Simulation summary

compound & symmetry & functional & calculated minimum direct energy gap [eV] \\
\hline
W4SeTe7 & P3m1 & HSE06 & 0.831 \\